Relaxed structures from a DFT study of the aqueous cleavage of the Si-N bond of Si(NH2)2(OH)-NHSiH3 (a cluster model of silicon nitride) by HF2⁻; 1 further explicit water

They can include metastable forms and fragments. Learned potentials proposed many of the starting structures.

The reactants' complex (2 F, 12 H, 3 N, 2 O and 2 Si atoms, charge -1, singlet), relaxed in B3LYP-D4 in a continuum of water:
21
pbc="F F F"
N 0.291 -1.306 -0.669
Si -0.534 0.116 -0.205
N 0.735 1.266 0.075
O -1.461 0.114 1.154
N -1.654 0.421 -1.478
Si -1.491 0.05 -3.157
F 1.61 -1.036 3.731
F -0.426 -0.013 3.545
O 2.874 0.031 1.538
H 1.169 -1.563 -0.224
H -0.217 -2.131 -0.98
H 0.472 2.119 0.569
H 1.298 1.525 -0.737
H -1.03 0.07 2.047
H -2.489 0.949 -1.224
H -2.554 0.777 -3.897
H -0.164 0.467 -3.685
H -1.633 -1.402 -3.447
H 0.62 -0.545 3.65
H 2.462 -0.372 2.33
H 2.12 0.465 1.064

The products' complex (2 F, 12 H, 3 N, 2 O and 2 Si atoms, charge -1, singlet), relaxed in B3LYP-D4 in a continuum of water:
21
pbc="F F F"
N -1.468 -0.362 -2.191
Si -0.815 -0.77 -0.326
N -2.281 -0.095 0.282
O -0.695 -2.383 -0.738
N 2.318 0.495 1.461
Si 1.966 2.022 2.211
F -0.461 -2.661 -3.268
F -0.273 -1.087 1.278
O 0.513 0.176 -0.715
H -2.48 -0.473 -2.299
H -1.032 -1.041 -2.848
H -2.409 0.065 1.277
H 3.295 0.308 1.226
H -1.236 0.588 -2.491
H 1.174 0.279 0.013
H 2.52 2.193 3.583
H 2.532 3.089 1.35
H 0.492 2.157 2.291
H 1.918 -0.333 1.907
H -0.615 -2.571 -1.723
H -2.965 0.403 -0.278

An intermediate (2 F, 12 H, 3 N, 2 O and 2 Si atoms, charge -1, singlet), relaxed in B3LYP-D4 in a continuum of water:
21
pbc="F F F"
N -0.908 -0.682 1.667
Si -0.591 -0.685 -0.424
N -2.316 -0.615 -0.543
O 0.295 -2.012 -0.303
N 0.285 0.882 -0.146
Si 1.407 1.448 -1.377
F -1.355 2.735 0.179
F -0.45 -0.402 -2.139
O 2.417 -1.814 1.149
H -1.439 -1.514 1.936
H -1.41 0.128 2.042
H -2.94 -0.914 0.2
H -2.755 -0.702 -1.455
H 1.576 -1.879 0.565
H 0.739 0.914 0.771
H 0.689 2.12 -2.483
H 2.279 2.458 -0.717
H 2.287 0.386 -1.92
H -0.017 -0.744 2.167
H 2.898 -1.048 0.804
H -0.69 1.938 0.029

An intermediate (2 F, 12 H, 3 N, 2 O and 2 Si atoms, charge -1, singlet), relaxed in B3LYP-D4 in a continuum of water:
21
pbc="F F F"
N -1.17 -2.512 0.433
Si -0.155 -0.775 0.276
N 0.277 -0.935 1.938
O -1.392 -0.01 -0.366
N 1.088 0.766 0.085
Si 0.383 2.34 0.549
F 0.837 -1.612 -0.767
F 1.657 1.155 -2.493
O -0.896 0.735 -2.896
H -1.54 -2.77 -0.485
H -0.617 -3.308 0.765
H -0.202 -1.568 2.572
H 0.786 -0.222 2.452
H -1.135 0.457 -1.964
H 1.352 0.848 -0.943
H -0.42 2.19 1.781
H -0.429 2.86 -0.564
H 1.502 3.277 0.82
H -1.98 -2.425 1.054
H 0.08 0.917 -2.822
H 1.973 0.592 0.575
